First-principles data

According to hybrid DFT (HSE06), Cs$_2$AuH$_5$ [I4mm] has a calculated HOMO-LUMO gap of 2.272 eV. According to hybrid DFT (HSE06), a neutral Mg-on-Rh antisite (Mg$_\text{Rh}$) in Mg$_3$RhAg$_2$ [P$\bar{3}$m1] (48-atom cell) has a density of states within about 0.4 eV of the Fermi energy of 0.274 states/eV per atom. At the DFT (PBEsol) level, CrCo2Ge [Fm-3m] shows a density of states within about 0.4 eV of the Fermi energy of 0.712 states/eV per atom, a spin polarization ratio near the Fermi energy of 76.77 % and a max. atomic spin moment m$_s$ of 2.050 μB. At the hybrid DFT (HSE06) level, LuAP [Pm$\bar{3}$m] shows an atomic volume of 10 Å³/atom. At the DFT (PBEsol) level, the (100) surface of Sn$_2$SiGe$_3$ [I$\bar{4}$m2] (6.3 Å film, hydrogen-capped) shows a calculated E$_g$ (direct) of 0.813 eV. At the DFT (PBEsol) level, a neutral Ge-on-Si antisite in MoGeSi [P4/nmm] (24-atom cell, from the pure elements) shows a ΔE$_f$ of 0.8 eV. According to DFT (r2SCAN), Sc$_4$ZrTi$_6$Mn$_5$P$_8$ [Cmm2] (remark: doubtful) has a magnetic moment of 0.4 Bohr magnetons per atom. At the PET-MAD-S 1.6 (machine-learned potential) level, the (11-20) surface of TaWC2 [P-6m2] (7.4 Å film) shows a surface formation energy of 3.4 J/m^2. At the DFT (LDA) level, Fe$_5$Pt$_4$Pd [P4/mmm] (remark: doubtful: it includes the strain energy of another functional's geometry) shows a formation enthalpy of -0.1 eV/atom. According to r2SCAN+D3(BJ)-ATM, the neutral Al self-interstitial (Al$_\text{i}$) in CsH$_4$AlO$_2$F$_4$ [C2/c] (24-atom cell) has a total magnetic moment per cell of 1 μB. According to r2SCAN-L, the (100) surface of CaRh$_2$GaGe [P4/nmm] (8.3 Å film) has a work function Φ of 3.9 eV. According to hybrid DFT (HSE06), In replacing Al (In$_\text{Al}$) in Ga$_4$AlAsSb$_4$ [R3m] (1 in 4) has a ΔE$_{sub}$ of 0.3 eV. According to PET-OMat-S (machine-learned potential), the (10$\bar{1}$0) surface of Mg$_2$Au$_4$CuSn [R$\bar{3}$m] (6.6 Å film) has a surface formation energy of 0.8 J/m^2. According to MS0, FeCoPt [I4mm] has a density of states within about 0.2 eV of the Fermi energy of 0.560 states/eV per atom, a mean Fermi velocity ⟨v$_F$⟩ of 5.062 10⁵ m/s, a spin polarization ratio near the Fermi energy of -44.85 % and a max. atomic spin moment m$_s$ of 3.006 μB. At the hybrid DFT (HSE06) level, a neutral Ga-on-P antisite (Ga$_\text{P}$) (site 2 of 5) in Ga$_5$AlP$_5$Sb [Pmm2] (24-atom cell, from the pure elements) (remark: doubtful: it includes the strain energy of another functional's geometry) shows a ΔE$_f$ of 2.9 eV. According to hybrid DFT (HSE06), Fr4NaAg3S4 [C2/m] has a m$_h$* (harmonic average over directions) of 1.175 m0. According to DFT (PBEsol), the (010) surface of TlCdSb [Pnma] (4.9 Å film) has a surface formation energy of 0.4 J/m^2. According to DFT (r2SCAN), MnGa$_{12}$ [Im$\bar{3}$] has an atomic volume of 17 Å³/atom. At the DFT (PBEsol) level, CaY$_2$Se$_4$ [Imma] shows a bulk modulus of 46 GPa. According to DFT (r2SCAN), the (010) surface of Sc$_6$As$_2$S [C2/m] (7.4 Å film) has a work function Φ of 3.2 eV. At the DFT (LDA) level, Cl substituting for Te (site 1 of 6) in TiMo3Se2Te6 [P3m1] (1 in 18) (remark: doubtful: it includes the strain energy of another functional's geometry) shows a ΔE$_{sub}$ of -0.3 eV. According to hybrid DFT (HSE06), a (100) film of RbMgAgTe2 (about 9 Å thick, with S for the outermost Te) has a calculated energy gap of 2.0 eV. Measurements on CdSe (P63mc) find a band gap of 1.8 eV (0 K). At the HISS level, wurtzite CdSe [P63mc] shows a calculated largest energy gap near the Fermi level of 1.966 eV and a calculated HOMO-LUMO gap of 1.966 eV. According to hybrid DFT (HSE06), the (110) surface of B2 thorium monoantimonide (8.1 Å film) (remark: doubtful: it includes the strain energy of another functional's geometry) has a surface formation energy of 0.8 J/m^2. At the DFT (PBEsol) level, MgLaRhGe2 [I-4m2] shows an atomic volume of 19 Å³/atom. At the MS0 level, a (100) thin film of TiTaSi (about 11 Å thick (on the ordered crystal's own axes), with Hf for the outermost Ti) shows a density of states within about 0.2 eV of the Fermi energy of 0.709 states/eV per atom. According to hybrid DFT (HSE06), the (001) surface of ZrFe$_4$Si$_2$ [P4$_2$/mnm] (9.2 Å film) has a density of states within about 0.2 eV of the Fermi energy of 0.351 states/eV per atom, a spin polarization ratio near the Fermi energy of -31.65 % and a max. atomic spin moment m$_s$ of 3.116 μB. At the MACE-MPA-0 (machine-learned potential) level, Bi replacing As (Bi$_\text{As}$) in BaZrAs$_2$O$_8$ [P$\bar{3}$] (1 in 6) shows a ΔE$_{sub}$ of 3.0 eV. Experiment gives bulk Au0.5Pt0.5 (alloy) a band gap of 0 eV (metallic, no gap). At the hybrid DFT (HSE06) level, the (101) surface of PtAu [P4/nmm] (10.6 Å film) shows a calculated energy gap of 0.0 eV. At the DFT (PBEsol) level, a neutral Zr-on-Ti antisite (Zr$_\text{Ti}$) in Zr$_2$TiGeO$_8$ [C222] (48-atom cell, from the pure elements) shows a ΔE$_f$ of -0.9 eV. At the DFT (r2SCAN) level, Nb₃MoCN₂ [#71] shows an a-axis lattice constant of 4.382 angstrom, a length of lattice vector b of 4.401 angstrom, a c-axis lattice parameter of 8.558 angstrom, a ρ of 8.345 g/cm³, a mean nearest-neighbour distance of 2.142 angstrom and a shortest interatomic distance of 2.135 angstrom. According to TM, Au replacing Pt (Au$_\text{Pt}$) (site 1 of 4) in Pt$_9$Zn$_2$Sn [P4/mmm] (1 in 18) (remark: doubtful: it includes the strain energy of another functional's geometry) has a ΔE$_{sub}$ of 0.5 eV.